First-principles data

Ag2SbPS6 (#8)
functional: PBE+D3(BJ)
remark: doubtful: the cell and its end members may not have kept one structure
mixing energy relative to AgPS3 and AgSbS3 in the C2/m structure: -0.218 meV atom⁻¹